| formula | space group | system | functional | remark | separation of the titanium–oxygen neighbours most extended by the load when sheared to 17.5% strain [Å] | separation of the titanium–oxygen neighbours most extended by the load when sheared to 21% strain [Å] | separation of the titanium–oxygen neighbours most extended by the load when sheared to 24.5% strain [Å] | separation of the titanium–oxygen neighbours most extended by the load when sheared to 28% strain [Å] | separation of the titanium–oxygen neighbours most extended by the load when sheared to 31.5% strain [Å] | separation of the titanium–oxygen neighbours most extended by the load when sheared to 35% strain [Å] |
|---|---|---|---|---|---|---|---|---|---|---|
| titanium oxide TiO$_2$ | I4$_1$/amd | anatase, shear system (010)[100], all other stress components zero | DFT (r2SCAN) | past the first instability in r2SCAN | 1.959 | 1.971 | 1.987 | 2.007 | 2.030 | 2.059 |